DFT results

Formula  Space group  Theory  Remark  Formation energy referenced to the Cmcm phases of Ta3N5 and V3N5 [meV/atom]
Ta3V3N10  Amm2  rMS-RPBEl  doubtful: it includes the strain energy of another functional's geometry  30.71